Simulation summary

compound; symmetry; functional; result
D019 Co3Ti; -; DFT (r2SCAN); "Ti magnetic moment -0.60 Bohr magnetons; Co magnetic moment 1.44 Bohr magnetons"
orthorhombic GaMnMg2N4; Pmn21; DFT (r2SCAN); Mn magnetic moment 1.61 Bohr magnetons